Computed values

HSE06 predicts that ordered Zr0.25Ti0.75Si0.5Ge0.5 in Pm, monoclinic has a calculated E_g of 0.0 eV. HSE06 gives ordered ZnS0.5Se0.5 in P-4m2, tetragonal (+1.6% biaxial strain in the (001) plane) a calculated E_g of 2.8 eV.